Calculated properties

Ca3Ni7SiGe (R-3m), R-3m order with 0% unlike pairs / HISS (remark: doubtful: it includes the strain energy of another functional's geometry) / relative energy E_rel (reference: R3m ordering): -3.585 meV atom⁻¹
Rb3TaSeTe3 (Cm, monoclinic), Cm atomic arrangement with 47% mixed pairs / r2SCAN (remark: doubtful: the cells may differ in a second way, such as a distortion that only some of them made, so their differences needn't come from the stated change) / relative energy E_rel (reference: R3m ordering): 3.159 meV atom⁻¹
Pb3MgSnSe5 (R-3m), R-3m order with 0% unlike pairs / r2SCAN / relative energy E_rel (reference: R3m ordering): -3.533 meV atom⁻¹
SrCaIr3Rh (R-3m, rhombohedral), R-3m atomic arrangement with 25% mixed pairs / mBEEF (remark: doubtful: it includes the strain energy of another functional's geometry) / relative energy E_rel (reference: R3m ordering): -8.156 meV atom⁻¹
Au2InSn (Cm, monoclinic) / r2SCAN (remark: doubtful) / relative energy E_rel (reference: R3m ordering): 21.54 meV atom⁻¹
Pb7Se3Te4 (R-3m, rhombohedral), R-3m atomic arrangement with 14% mixed pairs / GFN1-xTB (tight binding) / relative energy E_rel (reference: R3m ordering): 2.997 meV atom⁻¹
BeZn3TeS3 (R3m, rhombohedral), Cm atomic arrangement with 50% mixed pairs / PET-MAD-S 1.6 (machine-learned potential) / relative energy E_rel (reference: R3m ordering): 0.449 meV atom⁻¹
Ga3AlN3P (Ima2) / HSE06 (remark: doubtful: it includes the strain energy of another functional's geometry) / relative energy E_rel (reference: R3m ordering): 18.94 meV atom⁻¹
PbGe3Te4 (Pm) / r2SCAN / relative energy E_rel (reference: R3m ordering): -10.70 meV atom⁻¹
Ag3NbSeTe3 (Ima2, orthorhombic) / HSE06 / relative energy E_rel (reference: R3m ordering): 2.948 meV atom⁻¹
silver indium selenide (P1, triclinic) / MACE-MPA-0 (machine-learned potential) / relative energy E_rel (reference: R3m ordering): -29.93 meV atom⁻¹
Rb3NbSe3Te (Cc, monoclinic) / LDA (remark: doubtful: it includes the strain energy of another functional's geometry) / relative energy E_rel (reference: R3m ordering): 2.565 meV atom⁻¹
Hg2Cd2S2TeSe (Cm, monoclinic), Cm atomic arrangement / N12 (remark: doubtful: it includes the strain energy of another functional's geometry) / relative energy E_rel (reference: R3m ordering): -11.45 meV atom⁻¹
Cs5AuAsP (R-3m), R-3m order with 0% unlike pairs / HSE06 / relative energy E_rel (reference: R3m ordering): 0.932 meV atom⁻¹
BaCaSeTe (P2/m, monoclinic), Pm atomic arrangement with 67% mixed pairs / r2SCAN / relative energy E_rel (reference: R3m ordering): 24.68 meV atom⁻¹
ordered InAs0.5Sb0.5 (P-4m2, tetragonal) / r2SCAN / relative energy E_rel (reference: R3m ordering): -4.109 meV atom⁻¹
Bi3InS6 (R-3m, rhombohedral), R-3m atomic arrangement with 0% mixed pairs / PET-OMat-S+D3(BJ) (machine-learned potential) / relative energy E_rel (reference: R3m ordering): 4.268 meV atom⁻¹
Bi3SbTe6 (R-3m), R-3m order with 17% unlike pairs / MS-B86bl (remark: doubtful: it includes the strain energy of another functional's geometry) / relative energy E_rel (reference: R3m ordering): -0.110 meV atom⁻¹
SrLaAsSe (P2_1/m, monoclinic) / PET-MAD-S 1.6+D3(BJ) (machine-learned potential) / relative energy E_rel (reference: R3m ordering): -1.247 meV atom⁻¹
Rb4BeAsP (Cm, monoclinic) / r2SCAN / relative energy E_rel (reference: R3m ordering): -0.520 meV atom⁻¹
ordered Mo0.75W0.25Se2 (Pm, monoclinic) / rev-vdW-DF2 / relative energy E_rel (reference: R3m ordering): 0.480 meV atom⁻¹
ZrPtNi3Pd (Cm, monoclinic), Cm atomic arrangement with 33% mixed pairs / PET-OMat-S (machine-learned potential) / relative energy E_rel (reference: R3m ordering): 9.728 meV atom⁻¹
TaRuCu3Pt (Cm), Cm order with 42% unlike pairs / HISS (remark: doubtful: it includes the strain energy of another functional's geometry) / relative energy E_rel (reference: R3m ordering): 2.060 meV atom⁻¹
ordered W0.5Mo0.5O3 (P3m1, trigonal), P3m1 atomic arrangement with 67% mixed pairs / optB88-vdW (remark: doubtful: it includes the strain energy of another functional's geometry) / relative energy E_rel (reference: R3m ordering): -0.189 meV atom⁻¹